DFT results

scalar-relativistic CCSD(T) run on an isolated pair of neutral Tc and Pb atoms, lowest electronic state found, relative to the separate atoms (remark: not checked against measurements) finished: interatomic potential energy U(r) at r = 0.5 Å = 4005.7 eV, interatomic potential energy U(r) at r = 0.6 Å = 2219.8 eV, interatomic potential energy U(r) at r = 0.7 Å = 1291.8 eV, interatomic potential energy U(r) at r = 0.8 Å = 765.2 eV, interatomic potential energy U(r) at r = 0.9 Å = 467.2 eV, interatomic potential energy U(r) at r = 1 Å = 295.7 eV
scalar-relativistic CCSD(T) run on O–I pair (neutral atoms, isolated), lowest-lying state found, measured from the free-atom dissociation limit (remark: not checked against measurements) finished: interatomic potential energy U(r) at r = 1.8 Å = -2.325 eV
scalar-relativistic r2SCAN run on an isolated pair of neutral P and Rh atoms, lowest electronic state found, relative to the separate atoms (remark: not checked against measurements) finished: interatomic potential energy U(r) at r = 0.2 Å = 11994.8 eV, interatomic potential energy U(r) at r = 0.25 Å = 7353.8 eV, interatomic potential energy U(r) at r = 0.3 Å = 4849.7 eV, interatomic potential energy U(r) at r = 0.35 Å = 3378.4 eV, interatomic potential energy U(r) at r = 0.4 Å = 2385.1 eV, interatomic potential energy U(r) at r = 0.45 Å = 1702.5 eV
scalar-relativistic CCSD(T) run on Nb–Ru pair (neutral atoms, isolated), lowest-lying state found, measured from the free-atom dissociation limit (remark: not checked against measurements) finished: interatomic potential energy U(r) at r = 1.6 Å = 0.502 eV
scalar-relativistic r2SCAN run on Ar–In pair (neutral atoms, isolated), lowest-lying state found, measured from the free-atom dissociation limit (remark: not checked against measurements) finished: interatomic potential energy U(r) at r = 1.2 Å = 66.56 eV, interatomic potential energy U(r) at r = 1.3 Å = 46.21 eV, interatomic potential energy U(r) at r = 1.4 Å = 32.08 eV, interatomic potential energy U(r) at r = 1.5 Å = 22.28 eV, interatomic potential energy U(r) at r = 1.6 Å = 15.49 eV, interatomic potential energy U(r) at r = 1.8 Å = 7.559 eV
scalar-relativistic LDA run on S–Ca pair (neutral atoms, isolated), lowest-lying state found, measured from the free-atom dissociation limit (remark: not checked against measurements) finished: interatomic potential energy U(r) at r = 1 Å = 77.58 eV, interatomic potential energy U(r) at r = 1.1 Å = 48.68 eV, interatomic potential energy U(r) at r = 1.2 Å = 31.10 eV, interatomic potential energy U(r) at r = 1.3 Å = 20.50 eV, interatomic potential energy U(r) at r = 1.4 Å = 13.29 eV, interatomic potential energy U(r) at r = 1.5 Å = 7.906 eV
scalar-relativistic PBE0 run on an isolated pair of neutral Sr and Re atoms, lowest electronic state found, relative to the separate atoms (remark: not checked against measurements; lacks spin-orbit coupling, which matters here) finished: interatomic potential energy U(r) at r = 1.1 Å = 143.4 eV, interatomic potential energy U(r) at r = 1.2 Å = 91.28 eV, interatomic potential energy U(r) at r = 1.3 Å = 58.59 eV, interatomic potential energy U(r) at r = 1.4 Å = 37.27 eV, interatomic potential energy U(r) at r = 1.5 Å = 23.47 eV, interatomic potential energy U(r) at r = 1.6 Å = 14.68 eV
scalar-relativistic MP2 run on an isolated pair of neutral Zn and Hg atoms, lowest electronic state found, relative to the separate atoms (remark: not checked against measurements) finished: interatomic potential energy U(r) at r = 0.8 Å = 505.8 eV, interatomic potential energy U(r) at r = 0.9 Å = 313.3 eV, interatomic potential energy U(r) at r = 1 Å = 199.5 eV, interatomic potential energy U(r) at r = 1.1 Å = 128.3 eV, interatomic potential energy U(r) at r = 1.2 Å = 82.27 eV, interatomic potential energy U(r) at r = 1.3 Å = 53.16 eV
scalar-relativistic Hartree-Fock run on Mg–Rb pair (neutral atoms, isolated), lowest-lying state found, measured from the free-atom dissociation limit (remark: not checked against measurements) finished: interatomic potential energy U(r) at r = 3 Å = 0.841 eV, interatomic potential energy U(r) at r = 3.25 Å = 0.487 eV, interatomic potential energy U(r) at r = 3.5 Å = 0.274 eV
scalar-relativistic ωB97M-V run on Kr–Rb pair (neutral atoms, isolated), lowest-lying state found, measured from the free-atom dissociation limit (remark: not checked against measurements) finished: interatomic potential energy U(r) at r = 1.3 Å = 69.29 eV, interatomic potential energy U(r) at r = 1.4 Å = 50.71 eV, interatomic potential energy U(r) at r = 1.5 Å = 37.73 eV, interatomic potential energy U(r) at r = 1.6 Å = 27.77 eV, interatomic potential energy U(r) at r = 1.8 Å = 15.08 eV, interatomic potential energy U(r) at r = 2 Å = 8.102 eV
scalar-relativistic MP2 run on an isolated pair of neutral Mg and Sb atoms, lowest electronic state found, relative to the separate atoms (remark: not checked against measurements; less sure, as one determinant describes the pair poorly) finished: interatomic potential energy U(r) at r = 2.4 Å = 0.241 eV
scalar-relativistic LDA run on Kr–Re pair (neutral atoms, isolated), lowest-lying state found, measured from the free-atom dissociation limit (remark: not checked against measurements; lacks spin-orbit coupling, which matters here) finished: interatomic potential energy U(r) at r = 3 Å = 0.027 eV, interatomic potential energy U(r) at r = 3.25 Å = -0.043 eV, interatomic potential energy U(r) at r = 3.5 Å = -0.068 eV, interatomic potential energy U(r) at r = 3.75 Å = -0.069 eV